Computed values

HSE06@PBE predicts that cubic WN2 (Fd-3m) (uniaxial strain ∥ [001]: +1.5%) has a calculated band gap of 1.5 eV.
revPBE predicts that orthorhombic GeSiO4 (Cmmm) has a calculated band gap of 3.2 eV.
DFT-PBEsol gives rhombohedral Ti3VO6 (R3) (uniaxial strain ∥ [11-20]: +0.75%) a calculated band gap of 0.0 eV.
DFT-r2SCAN gives monoclinic Ga3Al3N5P (Cm) a calculated band gap of 0.2 eV.
rev-vdW-DF2 gives tetragonal CrZn3Tl2Se4 (P-4m2) (in the CrCo3Tl2Se4 lattice) a calculated band gap of 0.0 eV.
DFT (LDA) predicts that tetragonal BaLaAlO4 (I4mm) (in the SrLaAlO4 lattice) has a calculated band gap of 2.4 eV.
DFT-r2SCAN predicts that trigonal SrTi2Si2 (P-3m1) has a calculated band gap of 0.0 eV.
SCAN predicts that orthorhombic RuCoNi2Si8 (Cmmm) (at 12 GPa) has a calculated band gap of 0.0 eV.
DFT-PBEsol gives tetragonal HfGeO4 (I-4m2) (at 6 GPa) (remark: doubtful) a calculated band gap of 3.1 eV.
DFT-PBE gives tetragonal TlTe (I4/mcm) ((100) plane strained biaxially by -2%) a calculated band gap of 0.0 eV.
GW (G0W0@PBE) gives ScAlN2 (P3m1) a calculated band gap of 4.1 eV.
GW (G0W0@PBE) gives 2H-WSe2 (P6_3/mmc) ((0001) plane strained biaxially by -2%) a calculated band gap of 1.3 eV. In the lab, WSe2 (P63/mmc) shows a band gap of 1.2 eV (n-type).